Mo2Fe3Si in P63/mmc, (11-22) surface by DFT-r2SCAN → surface energy per unit area 2.8 J/m^2
Zr2NiAs2 in P63/mmc, (10-14) surface, no spin by DFT-r2SCAN → surface energy per unit area 1.4 J/m^2
YZr4N4 in C2/m, (101) surface by r2SCAN+rVV10 → surface energy per unit area 1.7 J/m^2
BaNi2Ge2 in I4/mmm, (103) surface, no spin by DFT-r2SCAN → surface energy per unit area 0.8 J/m^2
Bi4O3(BO3)2 in P21/c, (101) surface by r2SCAN+rVV10 → surface energy per unit area 0.7 J/m^2
W5Si3-type Cr5Si3, (1 0 0) surface by DFT-r2SCAN → surface energy per unit area 1.9 J/m^2
Sr4SeS3 in C2/m, (1 0 1) surface by r2SCAN+rVV10 → surface energy per unit area 0.6 J/m^2
Ti8Si in C2/m, (20-1) surface by DFT-PBEsol → surface energy per unit area 2.0 J/m^2
Y16PdAl15O48 in P-1, (102) surface by DFT-r2SCAN → surface energy per unit area 1.6 J/m^2
Ti3AlN in Cmcm, (0 2 3) surface by DFT (LDA) → surface energy per unit area 2.4 J/m^2
HfZr3N4 in P-3m1, (10-10) surface by DFT-r2SCAN → surface energy per unit area 2.1 J/m^2
ScMg5 in Cmmm, (1 3 1) surface by DFT-r2SCAN → surface energy per unit area 0.8 J/m^2
MgMo2O4 in Fd-3m, (100) surface by r2SCAN+U → surface energy per unit area 1.7 J/m^2
Pd5TlSe in P4/mmm, (0 0 1) surface by DFT-r2SCAN → surface energy per unit area 0.8 J/m^2
W3Ru5B2 in P4/mbm, (3 1 0) surface by r2SCAN+rVV10 → surface energy per unit area 2.9 J/m^2
CuAu-I ordered InGaAs2 in P-4m2, (001) surface by DFT-r2SCAN → surface energy per unit area 0.8 J/m^2